With HSE06, we obtain for Na2CaSnSTe3 (Cm) an atomic volume of 37.5 Å³ per atom. With PBEsol, we obtain for ZrCo3Al2 (P4/mmm) an atomic volume of 12.6 Å³ per atom. With AM05+U, we obtain for B2BaIr3 (P6/mmm, no. 191) an atomic volume of 13.9 Å³ per atom. With PET-OMAD-S (machine-learned potential), we obtain for Ta4NbW (Amm2) an atomic volume of 17.3 Å³ per atom. With PBEsol, we obtain for MgNi2Zr (P4/mmm, no. 123) an atomic volume of 15.3 Å³ per atom. With PET-OMat-S (machine-learned potential), we obtain for Cu4LaZn (F-43m, no. 216) an atomic volume of 15.9 Å³ per atom. Calculations on RbCrSe2 (R3m) with HISS yield an atomic volume of 24.7 Å³ per atom. With HSE06, we obtain for CsH4KRb2 (Cmmm, no. 65) an atomic volume of 27.5 Å³ per atom.